Computed values

r2SCAN+D3(BJ) gives a neutral missing Ti atom (VTi) in Pt2 S2 Se4 Ti1 (No. 164) (calculated in a cell of 36 atoms) an average outward breathing displacement of the defect's nearest neighbours of 0.070 Å and a maximum host-atom displacement of 0.213 Å. HSE06 gives Mo1 Rh8 Ta1 (No. 65) a DOS near E_F (about ±0.4 eV) of 0.705 states/eV per atom. rev-vdW-DF2 predicts that Fe1 Ni6 Pd2 (No. 12) has a net spin moment of 0.8 Bohr magnetons per atom. PBEsol gives a neutral missing Zn atom (VZn) (site 1 of 3) in S5 Se1 Zn6 (No. 157) (36-atom simulation cell, with respect to the elemental phases) a formation energy E_f of 4.0 eV. r2SCAN+D3(BJ) predicts that a sheet of Hf2VSe3Te3 (Cm) (2 layers) has a calculated band gap E_g of 0.0 eV. PBEsol predicts that the (100) surface plane of Ge1 O4 Ti1 (No. 12) (film thickness 9.3 Å) has a surface formation energy of 1.2 J m⁻². HSE06 gives a substitutional W impurity at the Nb site (WNb) (next to 4 Mo and 4 Rh) in Mo3 Nb4 Rh1 (No. 47) (1 in every 16 substituted) a DOS near E_F (about ±0.4 eV) of 0.480 states/eV per atom. HISS predicts that the (10-10) surface plane of Rh1 Ru1 (No. 164) (film thickness 9.3 Å) has a calculated band gap E_g of 0.0 eV. WC predicts that the (001) surface plane of Ba1 In2 Ir1 (No. 63) (film thickness 16.1 Å) (remark: doubtful: it includes the strain energy of another functional's geometry) has a surface formation energy of 0.8 J m⁻². PET-OMat-S (machine-learned potential) predicts that Ag2 Ge1 S4 Sr1 (No. 23) has a volume per atom of 23 Å³ per atom. PBEsol gives SrNi2Mg3 (P6/mmm) an elastic tensor component C33 of 98.96 GPa, an elastic tensor component C44 of 38.89 GPa, a Poisson's ratio (Voigt–Reuss–Hill average) of 0.262, a polycrystalline longitudinal sound velocity of 4.938 km s⁻¹, a transverse acoustic velocity v_T in polycrystalline form of 2.806 km s⁻¹ and a Debye temperature Θ_D from the average sound velocity of 341.4 K. r2SCAN predicts that a neutral O vacancy (2-fold site) in MnCu2O5 (C2/m) (32-atom cell) (remark: doubtful: two programs disagree under PBEsol) has a largest atomic spin magnetic moment of 2.205 μB. PBEsol gives a substitutional O impurity at the S site (OS) in S2 Se1 Te1 Zn4 (No. 115) (1 in every 8 substituted) a substitution energy E_sub of -0.4 eV. PBEsol+DMFT predicts that Sr2FeO3 (Immm) has a largest long-lived d-shell local moment in the paramagnetic state of 3.811 μB and a largest equal-time local magnetic moment of any d shell of 3.856 μB. PBEsol gives Ni1 Pt2 Ru3 (No. 156) a DOS near E_F (about ±0.2 eV) of 1.256 states/eV per atom, a Voigt–Reuss–Hill shear modulus of 113.2 GPa, an isotropic Young's modulus in the Voigt–Reuss–Hill (VRH) scheme of 301.6 GPa, an elastic tensor component C11 of 482.2 GPa, an elastic tensor component C12 of 218.0 GPa and an elastic tensor component C13 of 204.3 GPa. HSE06 gives Co substituting for Cu in BeCu2SiS4 (I-42m) (1 in 10) a calculated widest DOS gap near the Fermi level E_F of 2.016 eV, a calculated ε(lowest unoccupied) − ε(highest occupied) of 2.016 eV, a net magnetic moment of the simulation cell (spin only) of 2 μB and a largest atomic spin magnetic moment of 1.837 μB. HSE12s gives the (100) surface of Sn2Ge3SeTe4 (Imm2) (8.4 Å film) a calculated band gap E_g of 0.6 eV. r2SCAN gives C3 Ca3 Cl2 (No. 63) an a of 3.835 Å, a b lattice parameter of 13.40 Å and a length of lattice vector c of 11.51 Å. SevenNet-l3i5 (machine-learned potential) predicts that the (10-10) surface plane of Ba2 Bi1 I1 (No. 166) (film thickness 13.1 Å) has a surface formation energy of 0.4 J m⁻². HISS gives the (001) surface plane of Ir1 O4 Sc1 (No. 14) (film thickness 10.5 Å) (remark: doubtful) a calculated band gap E_g of 0.4 eV. HSE12 gives the (110) surface plane of Ga1 Pd1 Rh1 Zn1 (No. 99) (film thickness 12.9 Å) a DOS near E_F (about ±0.2 eV) of 0.216 states/eV per atom. PBEsol gives the (100) surface of Hg3Zn2Te5 (C2) (15.0 Å film) an E_vac − E_CBM of 4.4 eV. r2SCAN gives a substitutional As impurity at the N site (AsN) (next to 4 Ta) in N4 Ta2 Zr1 (No. 63) (6.25% As substitution) (remark: doubtful: the cells may differ in a second way, such as a distortion that only some of them made, so their differences needn't come from the stated change) a DOS near E_F (about ±0.4 eV) of 0.214 states/eV per atom. HSE12 predicts that the (110) surface of Sc5Ag4Al (P4/mmm) (7.2 Å film) has a DOS near E_F (about ±0.2 eV) of 0.625 states/eV per atom. MGGAC gives a substitutional Co impurity at the Se site (CoSe) in β-InSe (No. 194) (25% Co substitution) (remark: doubtful) a net magnetic moment of the simulation cell (spin only) of 0.362 μB and a largest atomic spin magnetic moment of 0.577 μB. HSE06 gives a neutral Ag-on-Cu antisite defect (AgCu) in Ag5 Cu2 (No. 12) (calculated in a cell of 35 atoms) a DOS near E_F (about ±0.4 eV) of 0.238 states/eV per atom. HSE06 gives a substitutional Au impurity at the Pd site (AuPd) in Ca1 Ga2 Mg1 Pd2 (No. 164) (1 in every 12 substituted) a DOS near E_F (about ±0.4 eV) of 0.349 states/eV per atom. HSE06 gives a substitutional In impurity at the Sn site (InSn) (site 2 of 2) in Ca3 O12 Sn4 Sr1 (No. 6) (1 in every 8 substituted) a calculated widest DOS gap near the Fermi level E_F of 3.449 eV, a calculated ε(lowest unoccupied) − ε(highest occupied) of 0.198 eV, a net magnetic moment of the simulation cell (spin only) of 1 μB and a largest atomic spin magnetic moment of 0.394 μB. PET-OMat-S (machine-learned potential) predicts that V4MoMn5 (P4/mmm) has an elastic tensor component C44 of 91.80 GPa, a Poisson's ratio (Voigt–Reuss–Hill average) of 0.292, a polycrystalline longitudinal sound velocity of 6.799 km s⁻¹, a transverse acoustic velocity v_T in polycrystalline form of 3.686 km s⁻¹ and a Debye temperature Θ_D from the average sound velocity of 532.7 K. rVV10+SOC predicts that a two-dimensional crystal of Cl1 Er1 H1 (No. 166) (layer number N = 1) has a DOS near E_F (about ±0.2 eV) of 2.473 states/eV per atom, a largest atomic spin magnetic moment of 2.416 μB and a largest absolute orbital contribution to an atom's magnetic moment of 2.000 μB. HSE06 gives the (110) surface plane of Au1 Zn2 Zr1 (No. 216) (film thickness 9.1 Å) a calculated band gap E_g of 0.0 eV. r2SCAN+D3(BJ)-ATM predicts that the (001) surface plane of Ga1 O4 V1 (No. 12) (film thickness 12.4 Å) has a calculated smallest valence-to-conduction band gap at the same k-point of 2.476 eV.